Simulation summary

According to r²SCAN + SOC, FeRuRh<sub>6</sub> (space group P4/mmm, no. 123) has an orbital moments (spins along a, Fe) of 0.063 μB, an orbital moments (spins along a, Ru) of 0.015 μB, an orbital moments (spins along c, Fe) of 0.056 μB and an orbital moments (spins along c, Ru) of 0.004 μB.
According to r²SCAN + SOC, tetragonal Cu2MnAlSe4 (space group No. 121) has an orbital moments (spins along c, Mn) of 0.018 μB, an orbital moments (spins along c, Se) of 0.006 μB, an orbital moments (spins along a, Mn) of 0.015 μB and an orbital moments (spins along a, Se) of 0.006 μB.
At the r²SCAN + SOC level, Fe<sub>7</sub>Ir (space group P4/mmm, no. 123) shows an orbital moments (spins along c, Ir) of 0.067 μB and an orbital moments (spins along a, Ir) of 0.050 μB.
At the HSE06 + SOC level, Ca5P3F (space group P63/mcm) shows a undoped Seebeck coefficient (a, 900 K) of 530 μV/K and a undoped Seebeck coefficient (c, 900 K) of 543 μV/K.